| compound | space group | case | method | result |
|---|---|---|---|---|
| RbTa2O2Cl4 | Pmm2, #25 | - | r²SCAN+rVV10 | E_f -2.1 eV per atom |
| Ba2(CN2)F2 | Fmm2, #42 | - | DFT-HSE06 | computed direct band gap 4.36 eV |
| CsTl3I4 | Pm-3m, #221 | - | G0W0 from r²SCAN (with r²SCAN's spin-orbit coupling added) | computed G0W0+SOC direct band gap 3.38 eV; lowest direct bandgap relative to the fundamental bandgap (one-shot GW with spin-orbit interaction) 0.00 eV |
| Na3TeF | Pm-3m, #221 | - | DFT-r2SCAN | E_f -1.9 eV per atom |
| Li6SrIr3 | P-62m, #189 | - | DFT-r2SCAN | E_f -0.1 eV per atom |
| AlVO4 (aluminum vanadate) | I-4, #82 | - | DFT-r2SCAN | mass density 1.93 g/cm^3; energy above the convex hull of competing phases 39 meV atom⁻¹; E_coh per atom 6.09 eV per atom |
| Na2TlAlTe4 | I-42m, #121 | - | r²SCAN+rVV10 | net magnetization 0.0 μB/atom |
| CsNbO2F2 | P31m | - | G0W0 from r²SCAN | computed difference between the direct and fundamental G0W0 band gaps without excitonic effects 0.66 eV |
| Mg2AuAl3 | Cmcm, #63 | - | r²SCAN, for the best-conducting or the mean polarisation | lowest plasmon energy (best-conducting or mean polarization) 14.25 eV |
| AgInSn | Fmmm, #69 | - | DFT-r2SCAN | α_sol (flat surface) 19 %; plasmonic quality factor −ε1/ε2 at 633 nm 1.23; reflectance at 633 nm 80 %; daylight transmittance at a film thickness of 10 nm 16 %; reflectance difference between polarizations at 633 nm 6 points; average interband ε2 from 800 to 2500 nm 64.9 |
| CsSnVO4 | P3m1, #156 | - | r²SCAN+rVV10 | mass density 4.05 g/cm^3; energy above the convex hull of competing phases 41 meV atom⁻¹; E_coh per atom 5.18 eV per atom |
| TiNb8C8 | P-31m, #162 | wavelength: 633, thickness: 10 | DFT-PBEsol | volume-normalized absorption cross-section of a small spherical particle in water, averaged over λ = 400–700 nm 15.4 μm² per μm³; volume-normalized absorption cross-section of a small spherical particle in water, averaged over λ = 700–1350 nm 3.9 μm² per μm³; average interband ε2 from 800 to 2500 nm 60.2 |